YMn3CoB [P6/mmm, No. 191] by DFT-r2SCAN -> cell volume per atom 14.2 Å³/atom
Na2Li4S3 [I4/mmm] by r2SCAN+rVV10 -> magnetic moment per atom 0.00 μ_B/atom
LuI3 [R-3, No. 148] by DD-r2SCANH with spin-orbit coupling -> calculated band gap 4.58 eV [measured: band gap 4.2 eV]
SrNiO2 [Cmcm] by DFT-PBE -> ρ_calc 5.19 g/cm^3, decomposition energy ΔE_d (compound minus competing phases) 19 meV per atom, cohesive energy per atom 4.94 eV atom⁻¹, N(E_F) 0.36 per eV per atom
TaI2Cl3 [Pmmn, No. 59] by r2SCAN+D4 -> lattice energy (E_latt) 56.9 kJ mol⁻¹
SnP2S [Pmn21, No. 31] by r2SCAN+rVV10 -> calculated band gap 0.26 eV
Ba3UO6 [Fm-3m, No. 225] by DFT-HSE06 -> calculated smallest valence-to-conduction band separation at the same k-point 4.04 eV
Ca4Ni3C18 [P-3m1] by r2SCAN+rVV10 (remark: the magnetic order is undecided) -> magnetic moment per atom 0.03 μ_B/atom